Computed values

Crystal; Symmetry; Case; Method; Remark; Result
MgGa2; Fd-3m, cubic; -; BLYP; -; density of states within about 0.4 eV of the Fermi level 0.447 states/eV per atom
Pd3Sb2; Ibam; (010) surface, 21.7 Å film; rMS-RPBEl; -; work function 4.37 eV
Mg3La2Pd2; C2/m, monoclinic; (100) surface, 14.4 Å slab; DFT-PBEsol; -; density of states within about 0.2 eV of the Fermi level 0.729 states/eV per atom
In3S4; I4_1/amd, tetragonal; lead substitutional on indium (6-fold site), substitution level 1/12; DFT-PBEsol; -; substitution energy -0.01 eV
Pd2SiGe5P4; P1, triclinic; -; DFT (r2SCAN); -; volume 18.5 Å³/atom
Hf4NiAl; P4/mcc; neutral Hf vacancy, 24-atom cell; mBEEF; -; density of states within about 0.4 eV of the Fermi level 1.044 states/eV per atom
SnGe3; P-1; P substituting for Sn (next to 2 Ge and 2 Sn), 1 in 8; BEEF-vdW; -; density of states within about 0.4 eV of the Fermi level 0.148 states/eV per atom
LaGaAl2O6; P-1, triclinic; -; DFT-PBEsol; -; "mean electronic relative permittivity 3.699; long-wavelength refractive index (mean over directions) 1.923"
SrIrNiSb2; P4/nmm, tetragonal; (100) surface, 11.4 Å slab; DFT (r2SCAN); -; "mean distance to the nearest neighbour 2.675 Å; distance between the film's outermost nuclei 9.790 Å; shortest distance between two atoms 2.434 Å"
Ga6Te2Se3S; Cm, monoclinic; ultrathin sheet, 1-layer; SCAN+rVV10; doubtful; electron affinity 3.69 eV
CoSi31; R3; close pair; DFT (r2SCAN); -; "lattice constant a 18.76 Å; lattice constant c 11.30 Å; shortest distance between the two Co atoms 2.258 Å"
WRu2Zn; Fm-3m, cubic; -; DFT (r2SCAN); -; "lattice constant a 6.077 Å; density 13.36 g/cm³; mean distance to the nearest neighbour 2.632 Å; shortest distance between two atoms 2.632 Å"
Co2AuCuSn4; P-3m1; (10-10) surface, 3.5 Å film; SevenNet-0 (machine-learned potential); -; surface energy 0.89 J/m2
MoRu5; P-6m2, hexagonal; nickel substitutional on ruthenium (site 4 of 6), 3.33% Ni-doped; DFT (r2SCAN); -; density of states within about 0.4 eV of the Fermi level 0.888 states/eV per atom
Hf5Ga2N3; R-3m, rhombohedral; neutral missing hafnium atom (site 3 of 3), 40-site supercell; BEEF-vdW; -; density of states within about 0.4 eV of the Fermi level 0.346 states/eV per atom
Cd3Hg2Se2Te3; Cm, monoclinic; neutral missing tellurium atom (next to 4 Cd), 30-site supercell, all Δμ = 0 relative to the elemental phases; TPSS; doubtful: it includes the strain energy of another functional's geometry; formation energy 2.21 eV